DFT results

PbO (space group Pmn21); r²SCAN+rVV10 (remark: doubtful: two programs disagree under rev-vdW-DF2); mean distance from the Pb site to its 3 nearest neighbours: 2.328 Å